{"compound": "AlBAs₂", "space_group": "P6̄m2", "method": "rev-vdW-DF2", "volume per atom [Å^3/atom]": 23.8}
{"compound": "Ca2Pb3Sn3", "space_group": "P-4m2", "system": "+1.5% biaxial strain in the (001) plane", "method": "GGA-PBEsol", "cell parameter a [Å]": 4.865, "c-axis length [Å]": 9.361, "mass density [g/cm^3]": 7.929, "mean NN distance [Å]": 3.364, "shortest Sn nearest-neighbour distance [Å]": 3.352, "first-shell Sn bond distance (max.) [Å]": 3.440}